Within HISS, monoclinic Ca4N4SeS (C2, No. 5) is found to have an energy of mixing from Ca2N2S and Ca2N2Se in the C2/c structure of 3.823 meV/atom.